Calculated properties

an isolated pair of neutral Na and I atoms, lowest electronic state found, positive if the I end is positive by scalar-relativistic r2SCAN → dipole moment (0.2 Å apart) -2.24 D, dipole moment (0.25 Å apart) 2.17 D, dipole moment (0.3 Å apart) 1.82 D, dipole moment (0.35 Å apart) 0.51 D, dipole moment (0.4 Å apart) -1.80 D, dipole moment (0.45 Å apart) -1.26 D
isolated neutral Kr–Re atom pair, lowest-lying state found, taken as positive with the positive pole at Re by scalar-relativistic r2SCAN → dipole moment (1.4 Å apart) -0.19 D, dipole moment (1.5 Å apart) -0.35 D, dipole moment (1.6 Å apart) -0.59 D, dipole moment (1.8 Å apart) -1.17 D, dipole moment (2 Å apart) -3.93 D, dipole moment (2.2 Å apart) -3.60 D